compound & system & theory & remark & result \\
\hline
amorphous InGaZnO4 of low density (5.53 g/cm³) & O atom (bonded to 2 Ga and 1 Zn; 2.37 Å from the defect) at an O vacancy holding two H (charge +2; as one H on metal and a hydroxyl; the missing O was bonded to 1 In and 2 Ga; nearest metals Ga at 1.7 Å, In at 2.2 Å, Ga at 2.5 Å, Zn at 3.0 Å and Ga at 3.5 Å) & r²SCAN & such values missed their lab check; a learned potential made the glass & electric quadrupole coupling constant C_Q of the O-17 nucleus 4.77 MHz; EFG asymmetry parameter η 0.81 \\
amorphous In-Ga mixed oxide with a molar In-to-Ga ratio of 1:1 & O atom (neighbours In at 2.04 Å (which has 6 O), In at 2.14 Å (5 O), In at 2.15 Å (7 O); 3.4 Å from the defect) at an O vacancy (charge 0; the missing O was bonded to 1 In and 2 Ga; nearest metals Ga at 1.4 Å, Ga at 1.6 Å, In at 2.6 Å, In at 3.8 Å and In at 3.9 Å) & r²SCAN & such values missed their lab check; a learned potential made the glass; the sign means little, as η is near 1 & electric quadrupole coupling constant C_Q of the O-17 nucleus 2.51 MHz; EFG asymmetry parameter η 0.91 \\
amorphous Ga-Zn oxide (Ga:Zn = 1:5) & O atom (bonded to 1 Ga and 3 Zn at 1.86 to 2.08 Å), defect-free, quenched sample 1 & HSE06 on r2SCAN geometries & such values missed their lab check; a learned potential made the glass & electric quadrupole coupling constant C_Q of the O-17 nucleus -2.17 MHz \\
In-Ga-Zn oxide (amorphous, 3:1:2 metal atomic ratio) & O atom (bonded to 1 In, 2 Ga and 2 Zn; to 1 In, 2 Ga and 1 Zn without the defect; 3.44 Å from the defect) at an O vacancy holding one H (charge -1; as H on metal; the missing O was bonded to 3 In and 1 Zn; nearest metals In at 1.7 Å, In at 2.1 Å, In at 2.5 Å, In at 2.7 Å and Zn at 3.7 Å) & LAK on r2SCAN geometries & such values missed their lab check; a learned potential made the glass; it may ionize in a larger cell; metals trap two of the electrons, and in HSE06 such forms are almost never as stable as charge +1 & electric quadrupole coupling constant C_Q of the O-17 nucleus 3.06 MHz \\
glassy Ga2O3 & O atom (bonded to 3 Ga at 1.83 to 2.04 Å), undefected host, quenched structure no. 3 & r²SCAN & such values missed their lab check; a learned potential made the glass & electric quadrupole coupling constant C_Q of the O-17 nucleus 5.95 MHz; EFG asymmetry parameter η 0.09 \\
In-Ga-Zn oxide (amorphous, 1:1:4 metal atomic ratio) & O atom (bonded to 1 In and 3 Zn; 3.87 Å from the defect) at interstitial H (charge +1; as a hydroxyl; nearest metals Ga at 2.4 Å, Zn at 2.6 Å, In at 2.6 Å, Ga at 3.1 Å and Ga at 3.5 Å) & r²SCAN & such values missed their lab check; a learned potential made the glass; the sign means little, as η is near 1 & electric quadrupole coupling constant C_Q of the O-17 nucleus -2.44 MHz; EFG asymmetry parameter η 0.94 \\
amorphous In2O3 & O atom (bonded to 4 In; 2.74 Å from the defect) at an O vacancy (charge +2; the missing O was bonded to 4 In; nearest metals In at 2.3 Å, In at 2.5 Å, In at 2.5 Å, In at 2.6 Å and In at 3.1 Å) & r²SCAN & such values missed their lab check; a learned potential made the glass & electric quadrupole coupling constant C_Q of the O-17 nucleus -2.34 MHz; EFG asymmetry parameter η 0.85 \\
In-Ga-Zn oxide (amorphous, 3:1:1 metal atomic ratio) & O atom (bonded to 1 In, 1 Ga and 1 Zn; 2.98 Å from the defect) at an O vacancy (charge 0; the missing O was bonded to 2 In and 1 Zn; nearest metals In at 2.0 Å, Zn at 2.1 Å, In at 2.6 Å, In at 2.7 Å and Ga at 3.4 Å) & LAK on r2SCAN geometries & such values missed their lab check; a learned potential made the glass; it may ionize in a larger cell & electric quadrupole coupling constant C_Q of the O-17 nucleus -2.71 MHz \\
In-Ga-Zn oxide (amorphous, 2:2:1 metal atomic ratio) & O atom (bonded to 1 In, 1 Ga and 1 Zn at 1.85 to 2.13 Å), undefected host, quenched structure no. 1 & r²SCAN & such values missed their lab check; a learned potential made the glass & electric quadrupole coupling constant C_Q of the O-17 nucleus 4.97 MHz; EFG asymmetry parameter η 0.13 \\
In-Ga-Zn oxide (amorphous, 4:2:3 metal atomic ratio) & O atom (bonded to 2 In and 1 Ga; to 2 In, 1 Ga and 1 Zn without the defect; 3.98 Å from the defect) at interstitial H (charge +1; as a hydroxyl; nearest metals Zn at 2.5 Å, In at 2.6 Å, In at 2.9 Å, In at 3.1 Å and Ga at 3.2 Å) & LAK on r2SCAN geometries & such values missed their lab check; a learned potential made the glass & electric quadrupole coupling constant C_Q of the O-17 nucleus 4.61 MHz \\
In-Ga-Zn oxide (amorphous, 1:3:6 metal atomic ratio) & O atom (bonded to 2 In and 1 Zn; 3.17 Å from the defect) at an O vacancy (charge +2; the missing O was bonded to 1 Ga and 3 Zn; nearest metals Zn at 2.2 Å, Ga at 2.5 Å, Zn at 2.6 Å, Zn at 2.7 Å and Zn at 3.4 Å) & HSE06 on r2SCAN geometries & such values missed their lab check; a learned potential made the glass & electric quadrupole coupling constant C_Q of the O-17 nucleus 5.86 MHz \\
In-Ga-Zn oxide (amorphous, 2:1:1 metal atomic ratio) & O atom (bonded to 1 In, 1 Ga and 1 Zn at 1.84 to 2.05 Å), undefected host, quenched structure no. 3 & r²SCAN & such values missed their lab check; a learned potential made the glass & electric quadrupole coupling constant C_Q of the O-17 nucleus 4.45 MHz; EFG asymmetry parameter η 0.29 \\